{"formula": "amorphous In-Ga oxide (In:Ga = 3:1)", "case": "O atom (bonded to 3 In and 1 Ga; 2.95 Å from the defect) at interstitial H (charge -1; as a hydroxyl; nearest metals In at 2.6 Å, Ga at 2.6 Å, In at 2.8 Å, In at 2.8 Å and In at 3.1 Å)", "xc": "DFT-r2SCAN", "remark": "such values missed their lab check; a learned potential made the glass; it may ionize in a larger cell; metals trap two of the electrons, and in HSE06 such forms are almost never as stable as charge +1; includes a lasting rearrangement of the glass", "¹⁷O quadrupolar coupling constant C_Q [MHz]": 1.10, "asymmetry ηQ of the quadrupole coupling tensor": 0.40}